Calculated properties

Within PBEsol, NbVO5 in Cm (+1.6% biaxial strain in the (001) plane) is found to have a lattice constant a of 12.50 Å, a lattice constant b of 3.760 Å, a lattice constant c of 3.924 Å, a density of 4.032 g/cm³, a mean distance to the nearest neighbour of 1.781 Å and a shortest distance from Nb to its first shell of neighbours of 1.797 Å.

Mo₄S₃Se₅ in P3m1 was studied in PBE+D3(BJ), where its lattice constant a equals 3.227 Å, its lattice constant c equals 24.92 Å, its density equals 6.465 g/cm³ and its mean distance to the nearest neighbour equals 2.464 Å.

Within PBEsol, Nd₂NiO₄ in Fmmm is found to have a lattice constant a of 5.276 Å, a lattice constant b of 5.331 Å, a lattice constant c of 12.17 Å, a density of 7.978 g/cm³ and a mean distance to the nearest neighbour of 2.066 Å.

Al₅Cu in Pmmn (1.5 GPa) was studied in PBEsol, where its lattice constant a equals 2.839 Å, its lattice constant b equals 13.81 Å, its lattice constant c equals 4.625 Å, its density equals 3.634 g/cm³ and its mean distance to the nearest neighbour equals 2.666 Å.

Within PBEsol, FeMnTiV in P4mm (2.5 GPa) is found to have a lattice constant a of 2.871 Å, a lattice constant c of 5.767 Å, a density of 7.324 g/cm³, a mean distance to the nearest neighbour of 2.469 Å, a shortest distance from Fe to its first shell of neighbours of 2.479 Å and a longest distance from Fe to its first shell of neighbours of 2.989 Å.

Within PBE, HfO₈Ti₃ in Cm (10 GPa) is found to have a lattice constant a of 12.40 Å, a lattice constant b of 3.794 Å, a lattice constant c of 8.571 Å, a density of 5.159 g/cm³, a mean distance to the nearest neighbour of 1.842 Å and a shortest distance from Hf to its first shell of neighbours of 1.903 Å.

Within PBE+D3(BJ), WMoSe3Te in P3m1 (-1.5% uniaxial strain along [1-100]) is found to have a lattice constant a of 3.299 Å, a lattice constant c of 13.01 Å, a density of 8.649 g/cm³, a mean distance to the nearest neighbour of 2.556 Å, a shortest distance from W to its first shell of neighbours of 2.527 Å and a longest distance from W to its first shell of neighbours of 2.712 Å.

Within PBEsol, CGePbSi in R3m (8 GPa) is found to have a lattice constant a of 3.070 Å, a lattice constant c of 24.23 Å, a density of 8.056 g/cm³, a mean distance to the nearest neighbour of 2.145 Å, a shortest distance from Si to its first shell of neighbours of 1.833 Å and a longest distance from Si to its first shell of neighbours of 1.833 Å.

Within PBE, ScGaN2 in P4/mmm (at 6 GPa) is found to have a lattice constant a of 3.091 Å, a lattice constant c of 4.402 Å, a density of 5.635 g/cm³ and a mean distance to the nearest neighbour of 2.186 Å.

Al₂HfO₆Sr in R32 (3 GPa) was studied in PBEsol, where its lattice constant a equals 5.229 Å, its lattice constant c equals 12.64 Å, its density equals 6.923 g/cm³, its mean distance to the nearest neighbour equals 1.944 Å, its shortest distance from O to its first shell of neighbours equals 1.844 Å and its longest distance from O to its first shell of neighbours equals 2.048 Å.

Within PBEsol, Ba₂IrO₆Sr in Fm3̄m (remark: not the ground state) is found to have a lattice constant a of 8.518 Å, a density of 6.992 g/cm³, a mean distance to the nearest neighbour of 2.183 Å, a shortest distance from Sr to its first shell of neighbours of 2.336 Å and a longest distance from Sr to its first shell of neighbours of 2.336 Å.

CaSi₈Sr₃ in R32 was studied in PBE, where its lattice constant a equals 9.195 Å, its lattice constant c equals 11.34 Å, its density equals 3.164 g/cm³ and its mean distance to the nearest neighbour equals 2.663 Å.